First-principles data

Compound; Space group; System; Functional; Result
Sr2ZrTiO6; Amm2; at 6 GPa; PBEsol; "a-axis length 7.869 angstrom; b lattice parameter 5.659 angstrom; unit cell dimension c 5.694 angstrom; crystal density 5.374 g/cm3; mean NN distance 2.055 angstrom; shortest Sr nearest-neighbour distance 2.617 angstrom"
CdZnSi; P-6m2; -; PBE; "a-axis length 4.205 angstrom; crystal density 5.864 g/cm3; mean NN distance 2.621 angstrom"